When Ga<sub>4</sub>LuY<sub>3</sub> (Cm) is calculated with MACE-MPA-0 (machine-learned potential), the E<sub>form</sub> is -0.66 eV atom⁻¹.
When SnGeBi<sub>2</sub>Te<sub>5</sub> (R3m) is calculated with rVV10, the E<sub>form</sub> is -0.19 eV atom⁻¹.
When TiWO5 (Amm2) is calculated with DFT (PBEsol), the E<sub>form</sub> is -2.49 eV atom⁻¹.
We ran SCAN+rVV10 on BiIn<sub>2</sub>Au<sub>2</sub>Sb (P-4m2) and found that its E<sub>form</sub> is -0.17 eV atom⁻¹.
When Al<sub>2</sub>MgSr (R3m) is calculated with r²SCAN+D3(BJ), the E<sub>form</sub> is -0.07 eV atom⁻¹.
We ran HSE06 hybrid DFT on VW2NbSi4 (Pmm2) (remark: doubtful: it includes the strain energy of another functional's geometry) and found that its E<sub>form</sub> is -0.18 eV atom⁻¹.
We ran SCAN on Li<sub>4</sub>HF<sub>3</sub> (Pm-3m) (remark: doubtful: it includes the strain energy of another functional's geometry) and found that its E<sub>form</sub> is -2.46 eV atom⁻¹.
When ordered Hg<sub>0.5</sub>Zn<sub>0.5</sub>S (Pna2<sub>1</sub>) is calculated with r²SCAN+rVV10, the E<sub>form</sub> is -0.64 eV atom⁻¹.
We ran DFT (PBEsol) on Sb<sub>2</sub>Te<sub>2</sub>SeS (P-1) and found that its E<sub>form</sub> is -0.12 eV atom⁻¹.
We ran r2SCAN meta-GGA on TaRuIrCu (Pmmm) and found that its E<sub>form</sub> is -0.32 eV atom⁻¹.
We ran DFT-LDA on Sc<sub>2</sub>Se<sub>2</sub>Te (Immm) and found that its E<sub>form</sub> is -1.56 eV atom⁻¹.
We ran DFT (PBEsol) on Cd<sub>2</sub>PbTe<sub>3</sub> (Cc) and found that its E<sub>form</sub> is -0.27 eV atom⁻¹.
We ran HSE06 hybrid DFT on ordered SrSe0.25Te0.25S0.5 (Cmmm) and found that its E<sub>form</sub> is -2.16 eV atom⁻¹.
We ran r2SCAN meta-GGA on In<sub>2</sub>V<sub>4</sub>CO (P-3m1) and found that its E<sub>form</sub> is -0.66 eV atom⁻¹.
When In<sub>2</sub>NiRh (Fm-3m) is calculated with mBEEF, the E<sub>form</sub> is -0.27 eV atom⁻¹.
When AlNiSc (P-62m) is calculated with r²SCAN+rVV10, the E<sub>form</sub> is -0.64 eV atom⁻¹.